According to r²SCAN+U+rVV10, TlSnVBr6 (space group P312, no. 149) has a max. atomic-sphere spin moment ms of 2.39 Bohr magnetons.
According to r²SCAN+rVV10 shifted to the HSE06 gap, C4H7N5O2 (space group P2_1/c, no. 14) has a refractive index n for 589 nm light polarised at 25° to the c axis of 1.47, a refractive index along the b axis at 589 nm of 1.81 and a refractive index for 589 nm light polarised at an angle of 25° to the a-axis of 1.90.
According to r²SCAN+rVV10, RhBrCl2 (space group C2/m, no. 12) has a mean atomic volume of 23.1 Å3/atom.
According to r²SCAN, Sr2MgPt2 (space group Immm, no. 71) has a σ_abs/V for a small spherical nanoparticle in water at λ = 400–700 nm of 24 μm²/μm³ and a σ_abs/V for a small spherical nanoparticle in water at λ = 700–1350 nm of 8.9 μm²/μm³.
According to r²SCAN+rVV10, Y6AuTe3S2 (space group C2/m, no. 12) has a Bader volume averaged over Y sites of 16.2 Å³, a Bader volume averaged over Au sites of 37.8 Å³, a Bader volume averaged over Te sites of 39.1 Å³ and a Bader volume averaged over S sites of 28.8 Å³.
According to r²SCAN, Sc2W3Si4 (space group Pnma) has a scandium 3d occupation number per atom of 2.0, an EF-referenced center of mass of the occupied Sc 3d partial DOS of -2.64 eV, a tungsten 5d occupation number per atom of 5.3, an EF-referenced center of mass of the occupied W 5d partial DOS of -3.02 eV, a silicon 3p occupation number per atom of 2.9 and an EF-referenced center of mass of the occupied Si 3p partial DOS of -4.13 eV.
According to r²SCAN+rVV10, OsC4O4Cl2 (space group C2/c, no. 15) has a b-axis hole effective mass of 11 m₀, a hole effective mass at 19° from the a axis of 25 m₀ and a hole mass 19° off the ab-plane normal of 32 m₀.
According to r²SCAN, Y2Ag (space group P4/mmm, no. 123) has a product of resistivity and electron mean free path along the least favourable axis of 95.1 ×10⁻¹⁶ Ω m².
At the r²SCAN level, Fe2Ir (space group C2/m, no. 12) shows a bulk modulus B0 of 212 GPa.
At the r²SCAN level, BaPd12B6 (space group R-3m, no. 166) shows a B quadrupolar coupling constant CQ (absolute value) of 0.821 MHz and a highest nuclear quadrupole resonance frequency of boron of 0.414 MHz.
At the r²SCAN shifted to the HSE06 gap level, LaHSe (space group P6_3/mmc, no. 194) shows a direct optical absorption onset E_onset at 1 μm⁻¹ of 3.40 eV, a calculated absorption threshold measured from the band-gap energy of 0.48 eV, a direct optical absorption onset E_onset at 10 μm⁻¹ of 3.73 eV, a 589 nm absorption coefficient due to k-conserving transitions of 0.00 per μm and a photovoltaic efficiency limit of a 0.5 μm film from direct optical transitions of 1.7 %.
At the r²SCAN level, YNiZn3 (space group P2_1/m, no. 11) shows a product of resistivity and electron mean free path along the least favourable axis of 17.2 ×10⁻¹⁶ Ω m².
At the r²SCAN level, Y3Fe2Si4 (space group C2/m, no. 12) (remark: metallic, and in good metals electrons carry most of the heat) shows a bulk modulus divided by modulus of rigidity of 1.49, a longitudinal sound velocity of 6.13 km s⁻¹, a shear sound velocity of 3.64 km s⁻¹, a Debye velocity of 4.03 km s⁻¹, a Debye temperature TD of 456 K and a glass limit of κ_lat of 1.1 W/m-K.
At the r²SCAN+rVV10 level, Cs2(OH)I (space group P2_1/m, no. 11) shows a mean Bader effective charge QB of Cs of 0.82 e, a mean Bader effective charge QB of O of -1.33 e, a mean Bader effective charge QB of H of 0.49 e and a mean Bader effective charge QB of I of -0.80 e.
According to r²SCAN, Y3ScPt12 (space group P4/mmm) has an yttrium 4d occupation number per atom of 2.2, an EF-referenced center of mass of the occupied Y 4d partial DOS of -3.37 eV, a scandium 3d occupation number per atom of 1.8, an EF-referenced center of mass of the occupied Sc 3d partial DOS of -3.09 eV, a platinum 5d occupation number per atom of 9.0 and an EF-referenced center of mass of the occupied Pt 5d partial DOS of -3.10 eV.
At the r²SCAN level, VNiRu2 (space group P4/mmm, no. 123) (remark: metallic, and in good metals electrons carry most of the heat) shows a bulk modulus divided by modulus of rigidity of 2.07, a longitudinal sound velocity of 6.71 km s⁻¹, a shear sound velocity of 3.64 km s⁻¹, a Debye velocity of 4.06 km s⁻¹, a Debye temperature TD of 519 K and a glass limit of κ_lat of 1.4 W/m-K.
At the HSE06 level, Sr2Eu2Bi2O (space group I4/mmm, no. 139) shows a calculated band gap Eg of 0.65 eV.
At the r²SCAN level, PbAsO2Cl (space group P2_12_12_1, no. 19) shows a NN As–O separation of 1.73 angstrom, a NN Pb–O separation of 2.36 angstrom and a NN Pb–Cl separation of 2.82 angstrom.
According to r²SCAN, RhSbS (space group P2_13, no. 198) has an electron DOS effective mass of 6.6 m₀, a NC (300 K) of 4.2e+20 cm⁻³, a CB1–CB2 separation of 0.00 eV, a hole effective mass of 0.47 m₀, a hole DOS mass mdh of 2.4 m₀ and a valence band effective density of states Nv at 300 K of 9.5e+19 cm⁻³.
At the r²SCAN level, Mn5AuS8 (space group F-43m, no. 216) shows an interband part of Im ε(ω) at a photon energy of 3 eV of 9.7 and an interband part of Im ε(ω) at a photon energy of 5 eV of 6.2.
According to r²SCAN+rVV10, C4H8F4O2Te (space group C2/c, no. 15) has a conduction-band effective mass of 20.00 m₀.
At the r²SCAN level, LaNi5H7 (space group P63mc) shows a plasma frequency of 2.07 eV, a root mean square (RMS) electron velocity on the Fermi surface of 2.10 ×10⁵ m/s, a ρλ of 25.3 ×10⁻¹⁶ Ω m², a minimum plasma energy ħω_p of 1.71 eV, a largest principal plasma frequency of 2.22 eV and a ρ × λ (best axis) of 22.3 ×10⁻¹⁶ Ω m².
According to HSE06, AgSnF6 (space group P-1) has a highest Ag on-site moment magnitude within atom-centered spheres of 0.67 Bohr magnetons.
At the r²SCAN level, NbRuP (space group Pnma) shows a mean Bader effective charge QB of Nb of 1.31 e, a mean Bader effective charge QB of Ru of -0.40 e and a mean Bader effective charge QB of P of -0.90 e.